DFT-LDA run on copper aluminum selenide CuAlSe2 (#84), (1 0 1)-oriented surface, 8.3 Å film finished: ionization potential = 5.78 eV
HSE06 hybrid DFT run on yttrium platinum zinc silicide Y3PtZn3Si2, (10-10)-cut slab, about 12 Å thick (on the ordered crystal's own axes), with La for the outermost Y finished: WF = 2.54 eV
HSE06 hybrid DFT run on In6SnP4As2Sb (#5), far pair finished: calculated electronic gap between occupied and empty levels = 0.000 eV
BEEF-vdW run on Ga2Al9InP6Sb6 (#6), far pair (remark: doubtful: it includes the strain energy of another functional's geometry) finished: energy of the pair relative to the two isolated defects = 0.016 eV
r2SCAN+D4+SOC run on Zn2SeTe (P3m1), neutral Te interstitial, 36-atom cell, from the pure elements (remark: doubtful: it includes the strain energy of another functional's geometry) finished: energy of formation = 2.11 eV
r2SCAN+SOC run on Y6PtZn5 intermetallic (#65), (0 1 0)-oriented surface, 14.9 Å film finished: calculated band gap = 0.00 eV
SG4 run on Pb2Si4CGe5 (R3) finished: DOS near EF (about ±0.4 eV) = 0.301 states/eV per atom
r2SCAN meta-GGA run on MgIn2Po4 (I-4), Na substituting for Mg, 1 in 5 finished: unit-cell parameter a = 6.515 angstrom, cell parameter along the c axis = 12.89 angstrom, doped-site bond distance d_avg, averaged over the 4 nearest neighbours = 3.104 angstrom, volume change per atom = 0.679 %
HSE06 hybrid DFT run on H6AlO4I (C2/c), Sn substituting for Al, 1 in 4 finished: unit-cell parameter a = 9.692 angstrom, b-axis lattice constant = 14.52 angstrom, cell parameter along the c axis = 5.373 angstrom, doped-site bond distance d_avg, averaged over the 6 nearest neighbours = 2.246 angstrom, volume change per atom = 6.766 %
MACE-MPA-0+D3(BJ) (machine-learned potential) run on ordered CsAu2As0.5P0.5 (#38) finished: V/N = 32.4 Å³ per atom
HSE06 hybrid DFT run on HgTe (P3221) finished: calculated largest Eg near the Fermi energy = 0.863 eV, calculated electronic gap between occupied and empty levels = 0.863 eV; vs observed: HgTe (zincblende, F-43m): band gap 0.0 eV (298 K, zero-gap, direct)
r2SCAN+SOC run on Hf2Al2Si2C5 (R3m), Cd substituting for Al (3-fold site), 1 in 8 (remark: doubtful: it includes the strain energy of another functional's geometry) finished: substitution energy E_sub = 4.15 eV
BEEF-vdW run on Ta2VMo3 intermetallic (#123) (remark: doubtful: it includes the strain energy of another functional's geometry) finished: heat of formation = -0.14 eV atom⁻¹
DFT (PBEsol) run on KGeVCl6 (P312), neutral K interstitial, 27-atom cell, from the pure elements finished: energy of formation = -1.97 eV
PET-MAD-S 1.6 (machine-learned potential) run on Mg2Pd3AuZn10 intermetallic (#8) finished: isotropic aggregate VS = 1.926 km/s, Debye temperature (elastic) = 259.6 K
DFT (PBEsol) run on CrIr2Rh (I-4m2) finished: DOS near EF (about ±0.4 eV) = 0.962 states/eV per atom, spin polarization P close to the Fermi level = 18.57 %, maximum spin magnetic moment on a single atom = 1.389 Bohr magnetons
SCAN+rVV10 run on Fe5Al8 intermetallic (#217) finished: DOS near EF (about ±0.4 eV) = 0.348 states/eV per atom, spin polarization P close to the Fermi level = -32.18 %, maximum spin magnetic moment on a single atom = 2.138 Bohr magnetons
DFT-LDA run on Ag2Sn intermetallic, (100)-cut slab, about 7 Å thick finished: DOS near EF (about ±0.2 eV) = 0.380 states/eV per atom
SevenNet-l3i5 (machine-learned potential) run on Co3PdNi4 intermetallic (#160) finished: heat of formation = 0.03 eV atom⁻¹
optPBE-vdW run on Au2Zn2In (P4/mbm), neutral Au-on-In antisite, 30-atom cell, from the pure elements (remark: doubtful: it includes the strain energy of another functional's geometry) finished: energy of formation = -0.34 eV
Stillinger-Weber (force field) run on Cd2Hg2S2SeTe (Amm2) finished: V/N = 27.7 Å³ per atom
HSE06 hybrid DFT run on calcium antimonide CaSb (#194) finished: V/N = 32.6 Å³ per atom
DFT (PBEsol) run on La8As5S3 (#166) finished: V/N = 27.0 Å³ per atom
TASK run on strontium tin oxide SrSnO3 (#167), silver-for-strontium substitution, 25% Ag finished: total magnetization of the cell = 1 Bohr magnetons
DFT-LDA run on TaW3S4Se4 (#25), chlorine-for-selenium substitution (next to 3 W), 1 in 8 finished: DOS near EF (about ±0.4 eV) = 0.284 states/eV per atom
DFT (PBEsol) run on CuAu-type LiBi, (1 1 0)-oriented surface, 7.1 Å film finished: DOS near EF (about ±0.2 eV) = 0.464 states/eV per atom
r2SCAN meta-GGA run on Cr4N (Fdd2), (010) surface, 9.2 Å film finished: average nearest-neighbour interatomic distance = 1.901 angstrom, film thickness t from the outermost nuclear positions = 8.104 angstrom, shortest interatomic distance d_min = 1.830 angstrom
PET-MAD-S 1.6 (machine-learned potential) run on ordered Sc2Hf0.5Ti1.5Ir3 (#8) finished: heat of formation = -0.98 eV atom⁻¹
PET-OMat-S (machine-learned potential) run on WFe2Pt3 (P4/mmm) finished: V/N = 14.6 Å³ per atom
r2SCAN meta-GGA run on ReIr4 (I4/m) finished: C33 = 636.3 GPa, C44 = 285.2 GPa, Hill-averaged Poisson ratio = 0.241, isotropic aggregate VP = 5.595 km/s, isotropic aggregate VS = 3.266 km/s, Debye temperature (elastic) = 444.7 K
HISS run on LaPtAs (P63/mmc), Al substituting for Pt, 1 in 8 finished: DOS near EF (about ±0.4 eV) = 0.357 states/eV per atom
v2-sregTM run on W2RuCuAl4 intermetallic (#25), neutral copper-on-tungsten antisite (12-fold site), 32-atom cell finished: DOS near EF (about ±0.4 eV) = 0.495 states/eV per atom